DFT results

pristine TiN(100), surface Ti atom (bonded to 5 N, and to Sn of the adsorbate; 0.1 Å below the adsorbate-free surface's top heavy atom) beside reacted Sn(NMe2)4 (split into C6H18N3Sn (on Ti) and C2H6N (on Ti)), coverage 0.86 per nm² by r²SCAN ΔSCF on r²SCAN+rVV10 geometries (remark: its lab check passed, but had no case like this; other products may be lower) → ΔE$_{B}$(Ti 2p3/2) relative to the substrate line -0.03 eV, initial-state contribution to the Ti 2p3/2 core-level shift relative to the substrate peak -0.05 eV, relaxation contribution to the Ti 2p3/2 chemical shift with respect to the substrate peak 0.02 eV
clean AlN(000-1)-2×2 with Al adatoms, reaction SiH4(g) → SiH3* + H* (dissociative adsorption; SiH3 goes to the Al adatom and H to the N rest atom) at an adatom and the nearest rest atom (bare Al and bare N), 1.00 nm² cell by HSE06-D3(BJ)//r²SCAN+rVV10 (remark: r2SCAN+rVV10 missed its lab check on barriers; a lower path may exist) → forward reaction barrier from the adsorbed state 0.15 eV, apparent activation energy (TS relative to the separated reactants) -0.65 eV, reverse reaction barrier 2.22 eV
amorphous In-Ga-Zn-O (In:Ga:Zn = 2:1:2), O atom (bonded to 2 In, 1 Ga and 1 Zn; 2.53 Å from the defect) at an O vacancy holding one H (charge +1; as H on metal; the missing O was bonded to 1 In and 2 Ga; nearest metals Ga at 2.1 Å, Ga at 2.4 Å, In at 2.7 Å, Zn at 3.2 Å and Zn at 3.2 Å) by r2SCAN (remark: not checked against measurements; a learned potential made the glass; without the cell's charged background, about 0.2 eV higher per unit of positive charge; with the core hole its sign may differ) → initial-state O 1s core-level binding energy shift relative to the O average in the defect-free film -0.08 eV, initial-state chemical shift of the O 1s XPS binding energy from the same atom's defect-free value 0.28 eV
NaZnSb (P4/nmm), r2SCAN structure by r²SCAN with spin–orbit coupling + Boltzmann transport with a constant mean free path (remark: not checked against measurements; its Fermi surface is small, so slight doping could change this greatly; it has a gap, or nearly one, in some functional, so may be no metal) → [ρ(B) − ρ(0)]/ρ(0) (orbital, B ⊥ J, mean of three axes, Bλ = 100 T nm) 6.3 %, [ρ(B) − ρ(0)]/ρ(0) (orbital, B ⊥ J, mean of three axes, Bλ = 1000 T nm) 130 %, three-axis-averaged longitudinal orbital magnetoresistance at Bλ = 100 T·nm 2.4 %, three-axis-averaged longitudinal orbital magnetoresistance at Bλ = 1000 T·nm 21 %
zinc-blende boron nitride, oxygen at an interstitial site, charge +1, 1 unpaired electron, no free-carrier scattering, 1e20 defects/cm³ by r²SCAN + T-matrix and Boltzmann transport (remark: this method missed its lab check on dopants that give free carriers; the defect's scattering is probably a little low; leaves out scattering by the defect's spin or reorientation) → lattice thermal conductivity at room temperature with defect scattering from force-constant changes only (defect mass neglected) 505 W m⁻¹ K⁻¹
surface step CHCHCHCH(CH)O* + O* → CHCHCHCH(C)O* + OH* on the (111) face of molybdenum by rev-vdW-DF2 → C-H bond length in the transition state (breaking bond) 1.49 Å, forming H-O bond distance at the TS 1.31 Å, absolute value of the transition-state imaginary frequency, frozen slab 1543 cm⁻¹, Q$_{ads}$^TS (Bader, net) -3.11 e, zero-point vibrational energy correction to the forward reaction barrier -0.10 eV
CH$_{3}$C(C)CH$_{2}$* → CH$_{3}$C(C)CH* + H* on Ru(0001) by RPBE//rev-vdW-DF2 (remark: not checked against measurements) → ΔE$_{r}$ (each adsorbed species calculated separately) -0.22 eV
interstitial O in amorphous In-Ga oxide (In:Ga = 1:2), at a site where it rests at charge 0 as a peroxide ion, with O bonded to Ga at 1.91 Å, Ga at 1.94 Å, and O bonded to Ga at 1.99 Å, Ga at 2.03 Å by HSE06 (remark: a learned potential made the glass; not checked against measurements, and a related check on crystals missed; one site in one model) → (0/2−) charge transition level above the VBM 1.96 eV
Ga$_{2}$O$_{3}$ with an amorphous structure, Ga atom (with a share of the trapped electrons; neighbours O at 1.86, 1.89 and 1.94 Å; nearest metal Ga at 2.41 Å; 3.6 Å from the defect) at an O vacancy holding one H (charge -1; as H on metal; the missing O was bonded to 4 Ga; nearest metals Ga at 1.9 Å, Ga at 2.1 Å, Ga at 2.2 Å, Ga at 2.3 Å and Ga at 3.2 Å) by LAK ΔSCF on r²SCAN geometries (remark: not checked against measurements; a learned potential made the glass; metals trap two of the electrons, and in HSE06 such forms are almost never as stable as charge +1; without the cell's charged background, about 0.2 eV higher per unit of positive charge) → Ga 2p core-level shift (CLS) from the mean Ga binding energy in the pristine film -0.48 eV
low-density a-InGaZnO$_{4}$ (ρ = 5.53 g/cm³), Ga atom (neighbours O at 1.79, 1.82, 1.85 and 1.94 Å; nearest metal Ga at 3.01 Å; 2.51 Å from the defect) at interstitial H (charge +1; as a hydroxyl; nearest metals Zn at 2.5 Å, Ga at 2.5 Å, Zn at 2.5 Å, Ga at 2.7 Å and Zn at 3.0 Å) by r²SCAN ΔSCF (remark: not checked against measurements; a learned potential made the glass; without the cell's charged background, about 0.2 eV higher per unit of positive charge) → Ga 2p core-level shift (CLS) from the mean Ga binding energy in the pristine film 0.45 eV
pristine W(110), ordered monolayer of the thiol C6H5F9S (R-SH → RS* + ½ H2, R = 1H,1H,2H,2H-perfluorohexyl), 2.83 molecules per nm², 1 per cell by r²SCAN+rVV10 on rev-vdW-DF2 geometries (remark: not checked against measurements) → per-molecule reaction energy ΔE$_{r}$ (from the uncoated surface and gaseous reactant, ΔE$_{r}$ < 0 favorable) -3.08 eV, work function of the bare surface 5.03 eV
amorphous SiO$_{2}$ surface with an OH density of 4.1 nm⁻², reaction O-H* + SiMe3(NC4H8) → O-SiMe2(NC4H8)* + CH4 (first ligand exchange), 1.45 nm² cell by transition-state theory on HSE06-D3(BJ)//r²SCAN+rVV10 (remark: r2SCAN+rVV10 missed its lab check on barriers; a barrierless path may exist; one patch of a glass that a learned potential made; the reference surface relaxed to a lower form) → base-10 logarithm of the rate constant (s⁻¹) at 100 °C, with the adsorbed state as the initial state -8.3, base-10 logarithm of the rate constant (s⁻¹) at 200 °C, with the adsorbed state as the initial state -3.9, base-10 logarithm of the rate constant (s⁻¹) at 300 °C, with the adsorbed state as the initial state -1.1, base-10 logarithm of the rate constant (s⁻¹) at 400 °C, with the adsorbed state as the initial state 0.9